Calculated properties

Compound & Space group & System & measured & Functional & Result \\
\hline
Rh3Al & Pmmn & - & Rh3Al (phase not stated): density = 10.089 g/cm³ (X-ray) & r²SCAN & calculated density 10.15 g/cm³; avg. NN distance r$_{NN}$ 2.660 Å; lattice parameter a 4.378 Å; lattice constant b 5.442 Å; c-axis lattice parameter 4.610 Å; mean Rh-site bond distance (CN = 12) 2.689 Å \\
RbCoO$_{6}$Br & P312 & - & - & r²SCAN & calculated density 4.119 g/cm³; avg. NN distance r$_{NN}$ 1.923 Å; lattice parameter a 4.813 Å; c-axis lattice parameter 6.435 Å; mean Br-site bond distance (CN = 6) 1.801 Å \\
GaSb2Se & C2/m & - & - & PBEsol & calculated density 5.419 g/cm³; avg. NN distance r$_{NN}$ 2.621 Å; lattice parameter a 16.64 Å; lattice constant b 3.998 Å; c-axis lattice parameter 7.232 Å; β (conventional cell) 92.81 ° \\
Cs3RhCl6 & R-3, no. 148 & - & - & HSE06 & calculated density 3.427 g/cm³; avg. NN distance r$_{NN}$ 2.692 Å; lattice parameter a 8.058 Å; c-axis lattice parameter 18.46 Å; Cl-site bond distance averaged over the first neighbor shell 2.349 Å \\
SbB$_{3}$N$_{4}$ & Amm2 & - & - & r²SCAN & calculated density 3.517 g/cm³; avg. NN distance r$_{NN}$ 1.492 Å; lattice parameter a 2.616 Å; lattice constant b 7.057 Å; c-axis lattice parameter 10.75 Å; mean Sb-site bond distance (CN = 4) 2.345 Å \\
Sc$_{2}$S$_{2}$Te & P$\bar{3}$m1 & - & - & PBEsol & calculated density 4.224 g/cm³; avg. NN distance r$_{NN}$ 2.638 Å; lattice parameter a 4.186 Å; c-axis lattice parameter 7.295 Å; mean Sc-site bond distance (CN = 4) 2.550 Å \\
Sn$_{2}$As$_{2}$Se$_{5}$ & P$\bar{3}$m1 & P$\bar{3}$m1 atomic arrangement with 14% mixed pairs & - & r²SCAN+rVV10 & calculated density 5.663 g/cm³; avg. NN distance r$_{NN}$ 2.705 Å; lattice parameter a 3.909 Å; c-axis lattice parameter 34.67 Å \\
Pb3SSeTe & Imm2, no. 44 & - & - & r²SCAN & calculated density 7.848 g/cm³; avg. NN distance r$_{NN}$ 3.039 Å; lattice parameter a 4.393 Å; lattice constant b 6.271 Å; c-axis lattice parameter 13.21 Å; mean Pb-site bond distance (CN = 6) 3.122 Å \\